## RuAl2 in I4/mmm, Na substituting for Ru, 1 in 9
r2SCAN results
substitution energy: 4.52 eV

## TaIrSi in Pnma, (110) surface, 4.9 Å film
PBEsol results
electronic density of states near the Fermi level (within about 0.2 eV): 0.587 states/eV per atom

## ordered W0.5Mo0.5SSe in P2/m, No. 10, two-dimensional structure, 1 layer thick
HSE06+D3 results
remark: doubtful
ionisation energy: 6.30 eV

## NaIBr2 in P63/mmc
LDA results
calculated bandgap: 0.93 eV

## Cu4Ni2Sc in I4/mmm, No. 139, (101) facet, 11.2 Å thick film
HSE06 results
calculated bandgap: 0.00 eV

## GaSrP in Pnma, No. 62, (110) facet, 7.7 Å thick film
r2SCAN results
γ_surf: 0.83 J/m²

## Bi3SbS6, (110) film, about 8 Å thick (on the ordered crystal's own axes), with Se for the outermost S
HSEsol results
ionisation energy: 5.57 eV

## β-Hg, neutral mercury vacancy, supercell size: 32 atoms, reference: pure elements
PET-MAD-S 1.6 (machine-learned potential) results
remark: doubtful: it relaxed to a cell whose proportions differ from the given one's by over 8%
energy of formation: 0.29 eV

## ordered In0.625Al0.375As0.5Sb0.5 in R3m, No. 160, neutral indium monovacancy (site 1 of 5), cell size N_atoms = 64
r2SCAN results
mean outward relaxation of the nearest neighbours around the defect: -0.209 Å
displacement d_max of the most displaced host atom: 0.389 Å

## Cu5Pt2Rh in I4/mmm, No. 139
r2SCAN results
a-axis length: 5.381 Å
length of lattice vector c: 7.099 Å
mass per unit volume: 13.10 g/cm3
nearest-neighbor distance averaged over all atoms: 2.602 Å
mean bond length at the Cu site for 12-fold coordination: 2.631 Å

## Ni2Si in Pmmn, No. 59, (010) facet, 9.4 Å thick film
MGGAC results
electronic density of states near the Fermi level (within about 0.2 eV): 0.592 states/eV per atom

## Ni4Pd4Pt in I4/mmm, No. 139
EAM (force field) results
polycrystalline shear modulus in the Voigt-Reuss-Hill approximation: 52.61 GPa
Hill-averaged Young's modulus: 143.3 GPa
elastic stiffness coefficient c11: 259.7 GPa
elastic stiffness coefficient c12: 107.5 GPa
elastic stiffness coefficient c13: 154.8 GPa
elastic stiffness coefficient c33: 204.8 GPa

## AgNiCaGe in P4/nmm, No. 129, silicon incorporated on the germanium sublattice, substituted fraction x = 1/8
PBEsol results
substitution energy: -0.16 eV

## Al2BAs3 in Imm2, No. 44, (100) facet, 11.2 Å thick film
HSE06 results
ionisation energy: 5.61 eV

## Cu3NiPt2 in I41/amd, No. 141, (001) facet, 5.5 Å thick film
PBEsol results
electronic density of states near the Fermi level (within about 0.2 eV): 1.019 states/eV per atom
electron spin polarization in an energy window around EF: -54.07 %
largest local magnetic moment (spin contribution): 0.615 Bohr magnetons

## Ru3Zr2Hf in P-3m1, No. 164, (10-10) facet, 11.8 Å thick film
r2SCAN results
nearest-neighbor distance averaged over all atoms: 2.689 Å
slab thickness between the outermost nuclei: 10.46 Å
shortest nearest-neighbor distance: 2.589 Å

## VNb2HfC4 in I4/mmm, No. 139, neutral niobium-on-hafnium antisite defect, cell size N_atoms = 32
HSE06 results
electronic density of states near the Fermi level (within about 0.4 eV): 0.332 states/eV per atom

## ZrNb4Mn5 in P4/mmm
LDA results
remark: doubtful: it includes the strain energy of another functional's geometry
formation energy per atom: -0.11 eV/atom

## O1-NiO2 in P-3m1, No. 164, copper incorporated on the nickel sublattice, substituted fraction x = 1/9
rVV10 results
calculated energy gap between occupied and unoccupied states: 0.000 eV

## TaLaSr2O6 in P21/c, No. 14, neutral oxygen monovacancy (site 1 of 3), supercell size: 40 atoms, reference: pure elements
r2SCAN+D3(BJ)-ATM results
remark: doubtful: it includes the strain energy of another functional's geometry
energy of formation: 7.01 eV

## Al5Mn2V in I4/mmm, No. 139, iron incorporated on the manganese sublattice, substituted fraction x = 1/8
r2SCAN results
remark: doubtful
electronic density of states near the Fermi level (within about 0.4 eV): 0.421 states/eV per atom
electron spin polarization in an energy window around EF: -25.35 %
M_tot per cell: 18.21 Bohr magnetons
largest local magnetic moment (spin contribution): 2.928 Bohr magnetons

## Ga8P3As5 in R3m, neutral As vacancy (site 1 of 5), 48-atom cell
r2SCAN results
mean outward relaxation of the nearest neighbours around the defect: -0.251 Å
displacement d_max of the most displaced host atom: 0.346 Å

## IrFe3Si4 in R3, No. 146, aluminum incorporated on the silicon sublattice (next to 6 Fe, 1 Ir and 6 Si), substituted fraction x = 1/16
HSE06 results
electronic density of states near the Fermi level (within about 0.4 eV): 0.213 states/eV per atom
electron spin polarization in an energy window around EF: 1.39 %
M_tot per cell: 18.9 Bohr magnetons
largest local magnetic moment (spin contribution): 2.064 Bohr magnetons

## HfScN in P3m1, No. 156, (11-20) facet, 8.0 Å thick film
r2SCAN results
WF: 3.25 eV